Computed values

## NaHfO(PO4) (C2/c)
r²SCAN results
atomisation energy per atom including spin-orbit effects: 6.05 eV per atom

## Rb2HfH6 (Ama2)
r²SCAN results
atomisation energy per atom including spin-orbit effects: 2.77 eV per atom

## Pt3V2S8 (Pbam)
r²SCAN results
atomisation energy per atom including spin-orbit effects: 4.42 eV per atom

## C11H13Cl2N3OPt (P-1)
r²SCAN+rVV10 results
atomisation energy per atom including spin-orbit effects: 4.72 eV per atom

## TiNiPtZn (I-4m2)
r²SCAN results
atomisation energy per atom including spin-orbit effects: 4.63 eV per atom

## Pt(SO4)2 (P21/c)
r²SCAN+rVV10 results
atomisation energy per atom including spin-orbit effects: 4.15 eV per atom

## C22H32N8O10PtS4 (P-1)
r²SCAN+rVV10 results
atomisation energy per atom including spin-orbit effects: 4.61 eV per atom

## OsCl2F2 (Cmmm)
r²SCAN+rVV10 results
atomisation energy per atom including spin-orbit effects: 3.84 eV per atom

## Li2Sc2HfS6 (C2/m)
r²SCAN results
atomisation energy per atom including spin-orbit effects: 5.12 eV per atom

## YTiIrO6 (C2/c)
r²SCAN results
atomisation energy per atom including spin-orbit effects: 6.07 eV per atom

## NaTa(BO3)2 (R-3)
r²SCAN results
atomisation energy per atom including spin-orbit effects: 6.54 eV per atom

## CaZrIr4 (F-43m)
r²SCAN results
atomisation energy per atom including spin-orbit effects: 6.18 eV per atom